Calculated properties

At the r2SCAN+rVV10 level, Na2U3S8 in #12 shows a m_e* along b of 0.21 m₀ and an effective mass of electrons at an angle of 5° to the crystallographic c axis of 14 m₀.
At the r2SCAN+rVV10 level, HgGa2Te3Se in P1 shows a mean Bader effective charge Q_B of Hg of 0.21 e, a mean Bader effective charge Q_B of Ga of 0.78 e, a mean Bader effective charge Q_B of Te of -0.37 e and a mean Bader effective charge Q_B of Se of -0.66 e.
According to DFT-r2SCAN, PmBiO4 in #15 has an effective mass of electrons at an angle of 5° to the crystallographic c axis of 0.32 m₀, a m_e* along b of 0.43 m₀ and an effective mass of conduction electrons along a direction inclined 5° to the reciprocal lattice vector a* of 0.47 m₀.
At the DFT-r2SCAN level, AmZn5 in #191 shows a D(E_F) of 0.41 per eV per atom.
At the DFT-HSE06 level, RaCoPoO6 in C2 shows a calculated band gap of 3.05 eV.
At the r2SCAN+U level, Na2NiHfO4 in #10 shows a formation energy of -2.46 eV atom⁻¹.
According to r2SCAN+U+rVV10, KSrTiBr6 in #9 has a net spin moment of 0.11 μ_B/atom.
According to DFT-r2SCAN, CaHf2TiN4 in #74 has a plasma frequency of 4.06 eV, a root-mean-square Fermi velocity of 5.08 ×10⁵ m/s, an electrical resistivity times electron MFP of 16.2 ×10⁻¹⁶ Ω m², a minimum unscreened plasma frequency of 3.73 eV, an ω_p,max of 4.54 eV and an electrical resistivity times electron mean free path (ρ·λ) for transport along the best axis of 13.5 ×10⁻¹⁶ Ω m².
At the DFT-r2SCAN level, Ta5VW6 in #71 shows a C11 of 346 GPa, a C12 of 195 GPa, a C13 of 223 GPa, a C22 of 372 GPa, a C23 of 199 GPa and a C33 of 347 GPa.
According to DFT-r2SCAN, ScCuSi in #11 has an imaginary part of the interband dielectric function at 0.5 eV of 36, an imaginary part of the interband dielectric function at 0.75 eV of 26, an imaginary part of the interband dielectric function at 1 eV of 23, an imaginary part of the interband dielectric function at 1.25 eV of 23, an imaginary part of the interband dielectric function at 1.5 eV of 25 and an imaginary part of the interband dielectric function at 2 eV of 22.
At the r2SCAN+U level, CuMg31O32 in #123 shows an occupation n_3d per Cu atom of 9.2, an occupied Cu 3d band center relative to the valence band maximum of -3.72 eV, an occupation n_2p per O atom of 5.5 and an occupied O 2p band center relative to the valence band maximum of -2.61 eV.
At the DFT-r2SCAN level, Ti3Ni3PdAs4 in #6 shows an average volume of titanium atoms by Bader partitioning of 10.2 Å^3, an average volume of nickel atoms by Bader partitioning of 12.5 Å^3, an average volume of palladium atoms by Bader partitioning of 18.1 Å^3 and an average volume of arsenic atoms by Bader partitioning of 20.0 Å^3.